CrCu8 in I4/mmm, no. 139 by r2SCAN meta-GGA → density of states N(E) averaged over approximately EF ± 0.2 eV 0.326 states/eV per atom, near-EF spin polarization -7.07 %, highest spin magnetic moment among all atomic sites 3.553 μ_B
La4RuIr in Cmmm, no. 65 by DFT-LDA → density of states N(E) averaged over approximately EF ± 0.2 eV 0.680 states/eV per atom
Sc2SiTe in R-3m, (10-10) surface, 6.8 Å film by DFT (PBEsol) → density of states N(E) averaged over approximately EF ± 0.2 eV 0.878 states/eV per atom
Sr4SnP(101) surface in P4/mmm, no. 123, 8.7-Å-thick slab by MS-B86bl → density of states N(E) averaged over approximately EF ± 0.2 eV 0.462 states/eV per atom